Calculated properties

Calculations on Ca3PbS (calcium lead sulfide) (space group No. 221) with r2SCAN yield a formation energy per atom of -1.27 eV per atom. With r2SCAN+rVV10, we obtain for AgCd2NbF6 (silver cadmium niobium fluoride) (space group No. 162) a formation energy per atom of -2.34 eV per atom. With r2SCAN+rVV10, we obtain for HgIn2Te4 (mercury indium telluride) (space group No. 121) a formation energy per atom of -0.38 eV per atom. Calculations on Ba2SrOI4 (space group P-1) with r2SCAN yield a formation energy per atom of -2.28 eV per atom. Calculations on KNbO2F2 (space group No. 36) with r2SCAN+rVV10 yield a formation energy per atom of -3.15 eV per atom. With r2SCAN+rVV10, we obtain for (HF)3(OF2) (space group No. 1) (no spin) a formation energy per atom of -1.12 eV per atom. Calculations on Na6SnSb (sodium tin antimonide) (space group No. 187) with PBEsol yield a formation energy per atom of -0.27 eV per atom. With r2SCAN+rVV10, we obtain for KBiF6 (potassium hexafluorobismuthate) (space group No. 31) a formation energy per atom of -2.40 eV per atom. With r2SCAN+rVV10, we obtain for V3Te4 (vanadium telluride) (space group No. 12) a formation energy per atom of -0.60 eV per atom. With r2SCAN, we obtain for Nb5Te4 (niobium telluride) (space group No. 87) a formation energy per atom of -0.44 eV per atom. Calculations on BaPtCd (space group F-43m) with r2SCAN+rVV10 yield a formation energy per atom of -0.49 eV per atom. With r2SCAN, we obtain for Ac2Hg3Ga4Sn (space group P-4m2) a formation energy per atom of -0.47 eV per atom.